Computed values

Within PBEsol, AlGeAs (space group #44) is found to have a refractive index by PBEsol's electronic permittivity of 3.73 and a lowest phonon that joins the band edges of 6.7 meV.
Within PBEsol, cubic perovskite strontium metasilicate is found to have a refractive index by PBEsol's electronic permittivity of 1.98 and a lowest phonon that joins the band edges of 23.7 meV. In experiments on SrSiO3 (monoclinic), the refractive index is 1.637 (at 589 nm, larger of two listed indices).
GeSi$_2$ (space group #164) was studied in PBEsol, where its refractive index by PBEsol's electronic permittivity equals 3.93 and its lowest phonon that joins the band edges equals 10.0 meV.